Within r²SCAN+rVV10, CuGe<sub>6</sub>Te<sub>7</sub> (space group R3) is found to have a volume of 27 Å^3/atom. YCu<sub>2</sub>As<sub>2</sub> (space group P-3m1) (without spin polarization) was studied in r²SCAN+rVV10, where its volume equals 18 Å^3/atom. Cd<sub>3</sub>Al<sub>7</sub>B<sub>12</sub> (space group P3m1) was studied in r2SCAN, where its volume equals 11 Å^3/atom. Zr<sub>3</sub>Pb<sub>2</sub>C<sub>2</sub> (space group R-3m) was studied in PBEsol, where its volume equals 18 Å^3/atom.